Calculated properties

Task: estimate the HSE06 on r2SCAN geometries result for an O atom (bonded to 1 Ga and 2 Zn; 3.21 Å from the defect) at an O vacancy (charge 0; the missing O was bonded to 2 Ga and 1 Zn; nearest metals Ga at 1.6 Å, Ga at 1.7 Å, Zn at 2.6 Å, Ga at 3.3 Å and Zn at 3.5 Å) in low-density a-InGaZnO4 (ρ = 5.24 g/cm³) (remark: such values missed their lab check; a learned potential made the glass).
Answer: ¹⁷O quadrupole coupling constant (C_Q) 4.68 MHz